We ran r2SCAN+rVV10 on polar orthorhombic (Pca21) ZrO2 with Si on 6.25% of the cation sites (clamped to the polar phase's (001) plane at -1% biaxial strain, in its own lowest orientation, one quasi-random Zr30Si2O64 cell) and found that its mean Bader charge of Si is 3.31 e, its mean Bader charge of Zr is 2.69 e and its mean Bader charge of O is -1.36 e.
When antipolar orthorhombic (Pbca) HfO2 with Si on 6.25% of the cation sites (clamped to the polar phase's (111) plane at -2% biaxial strain, in its own lowest orientation, one quasi-random Hf30Si2O64 cell) is calculated with r2SCAN+rVV10, the mean Bader charge of Si is 3.28 e, the mean Bader charge of Hf is 2.73 e and the mean Bader charge of O is -1.38 e.